Simulation summary

ZnV2O4 (R3m) was studied in HSE06, where its computed gap between the highest occupied and lowest unoccupied levels equals 2.194 eV and its highest spin magnetic moment among all atomic sites equals 1.903 Bohr magnetons. Experiment gives ZnV2O4 (phase not stated) an ordered moment of 0.8 μB (for V, 4.2 K).
Within r2SCAN+rVV10, the (100) surface of RbLiCl2 (P4/nmm) (7.1 Å film) is found to have an ionization potential (IP) of 6.57 eV.
Within r2SCAN, the (11-20) surface of PtAu2 (#164) (5.7 Å thick) is found to have an avg. NN distance r_NN of 2.713 Å, a slab thickness between the outermost nuclei of 4.165 Å and a shortest interatomic distance of 2.669 Å.
A neutral vanadium-on-Mo antisite defect in a sheet of MoVS4 (pure-element reservoirs, 36-atom supercell) was studied in PET-OMat-S (machine-learned potential), where its defect formation enthalpy ΔH_f equals 0.08 eV.
Within r2SCAN, O substituting for F in Cs4HF3 (Pm-3m) (1 in 12) is found to have a cell spin magnetic moment of 1 Bohr magnetons.
A neutral vacancy on the At sublattice in La2Cl5At (#6) (supercell size: 32 atoms) was studied in r2SCAN, where its cell spin magnetic moment equals 1 Bohr magnetons and its highest spin magnetic moment among all atomic sites equals 0.188 Bohr magnetons.
In3AlGa2Sb6 (#157) was studied in PBEsol0 (remark: doubtful: it includes the strain energy of another functional's geometry), where its ΔE_mix vs. P3m1 InGaSb2 and P3m1 InAlSb2 equals -0.285 meV/atom.
Within HSE06, As substituting for S in Ag2Al2STe3 (C2) (1 in 4) is found to have an energy of substitution of 1.99 eV.
A Cd atom occupying a Bi lattice site in LaNiBi (#194) (1 out of 12) was studied in r2SCAN, where its unit-cell edge length a equals 4.524 Å, its c equals 16.89 Å, its mean distance between the dopant and its 3 nearest neighbours equals 2.569 Å and its relative change in mean atomic volume equals -0.476 %.
Within PBEsol, a Ni atom occupying a Pt lattice site in Nb6PtAg (#200) (1 out of 4) is found to have an energy of substitution of 1.56 eV.
Fe3N2 (#62) was studied in MGGAC, where its density of electronic states g(E) within roughly 0.4 eV on either side of the Fermi level equals 0.512 states/eV per atom, its spin polarization P close to the Fermi level equals -26.31 % and its highest spin magnetic moment among all atomic sites equals 3.214 Bohr magnetons.
The (101) surface of La2Ta2O5Se2 (#139) (12.0 Å thick) was studied in PBEsol, where its density of electronic states g(E) within roughly 0.2 eV on either side of the Fermi level equals 0.358 states/eV per atom.
Within BEEF-vdW, a neutral Ti vacancy (6-fold site) in Ti7Co6 (R-3m) (52-atom cell) is found to have a density of electronic states g(E) within roughly 0.4 eV on either side of the Fermi level of 1.147 states/eV per atom.
Within r2SCAN, a neutral H interstitial in Au8Ag3In2 (Cmmm) (26-atom cell, from the pure elements) is found to have a defect formation enthalpy ΔH_f of 0.64 eV.
Within r2SCAN, the (11-20) surface of perovskite LaNiO3 (#167) (5.4 Å thick) is found to have a highest spin magnetic moment among all atomic sites of 0.876 Bohr magnetons.
Within PET-OMat-S (machine-learned potential), an Os atom occupying a Ru lattice site in Ta2Ru (#164) (1 out of 12) is found to have an energy of substitution of -0.11 eV.
AlSiS3 (#162) was studied in r2SCAN+D4, where its one-third of the trace of the high-frequency dielectric tensor equals 6.193 and its directionally averaged long-wavelength refractive index equals 2.489.
Within r2SCAN, Pb substituting for Al (site 2 of 2) in Al2PSb (Pmc21) (1 in 16) is found to have an energy of substitution of 1.65 eV.
Within MS-PBEl, the (110) surface of Fe3Pt2Pd (#123) (7.6 Å thick) is found to have a work function Φ of 4.75 eV.
Within r2SCAN, the (001) surface of Li2AuSn2 (#141) (9.8 Å thick) is found to have an avg. NN distance r_NN of 2.725 Å, a slab thickness between the outermost nuclei of 8.028 Å and a shortest interatomic distance of 2.696 Å.
Zr substituting for Y in Y2IrNi (Fm-3m) (1 in 16) was studied in PBEsol, where its energy of substitution equals -0.10 eV.
Within PBEsol, the (10-10) surface of LiZrSe2 (#164) (9.6 Å thick) is found to have a density of electronic states g(E) within roughly 0.2 eV on either side of the Fermi level of 0.350 states/eV per atom.
CsRbSb2S4 (C2) was studied in HSE06, where its mean atomic volume equals 35.9 Å^3/atom.
Within HSE06, the (001) surface of α-Cu3V2O8 (#2) (6.1 Å thick) is found to have a net magnetic moment μ of 0.23 μ_B/atom.
Pt2BiTe3 (#164) was studied in r2SCAN, where its density of electronic states g(E) within roughly 0.4 eV on either side of the Fermi level equals 0.396 states/eV per atom.
Within DD-r2SCANH, a Mo atom occupying a Nb lattice site in Ag3NbS2Se2 (#35) (1 out of 4) is found to have a cell spin magnetic moment of 1 Bohr magnetons and a highest spin magnetic moment among all atomic sites of 0.843 Bohr magnetons.
A neutral vacancy on the O sublattice (next to 1 In) in Ba2InO3Br (#129) (supercell size: 28 atoms) was studied in HSE06, where its computed maximum gap around the Fermi energy equals 1.049 eV and its computed gap between the highest occupied and lowest unoccupied levels equals 1.049 eV.
Within HISS, an Al atom occupying a Zn lattice site (site 1 of 2) in Ca2Zn3 (#71) (8.33% Al substitution) is found to have a density of electronic states g(E) within roughly 0.4 eV on either side of the Fermi level of 0.393 states/eV per atom.
Within mBEEF, Ag substituting for Au in SrAu2Ga (P63/mmc) (1 in 16) (remark: doubtful: it includes the strain energy of another functional's geometry) is found to have an energy of substitution of 0.66 eV.
InBi2Se4 (#166) was studied in PET-MAD-S 1.6 (machine-learned potential) (remark: doubtful: it includes the strain energy of another functional's geometry), where its formation energy per atom equals -0.47 eV per atom.
Within PET-OMAD-S (machine-learned potential), CaPtAl4 (#63) (remark: without LO-TO splitting) is found to have a top zone-centre optical mode of 376 cm-1.
Within r2SCAN, a neutral Ru vacancy (site 3 of 3) in Ru3IrCu2Al6 (P4mm) (48-atom cell) is found to have an average outward relaxation of the first-neighbor shell around the defect of -0.003 Å and a displacement d_max of the most displaced host atom of 0.063 Å.